According to DFT (PBEsol), a substitutional Mg impurity at the In site (Mg_In) (next to 2 Ga and 10 In) in In6Ga (space group C2/m) (1 in 24) has a density of states within about 0.4 eV of the Fermi level of 0.399 states/eV per atom.
At the DFT (PBEsol) level, a neutral C interstitial in Ti5NbCN5 (space group P3m1) (48-atom cell) shows a density of states within about 0.4 eV of the Fermi level of 0.374 states/eV per atom.
At the DFT (r2SCAN) level, Ni8Si (space group I4/mmm) shows a density of states within about 0.4 eV of the Fermi level of 0.961 states/eV per atom, a spin polarisation near the Fermi level of -56.20 % and a largest spin moment on one atom of 0.555 μB.
According to hybrid DFT (HSE06), a substitutional Si impurity at the N site (Si_N) (next to 1 Al and 3 Ga) in InGa5Al2N8 (space group P-4m2) (1 in 16) has a lattice constant a of 6.511 Å, a lattice constant c of 4.583 Å, a mean distance from the doped site to its 4 nearest neighbours of 2.286 Å and a change in volume per atom of 4.912 %.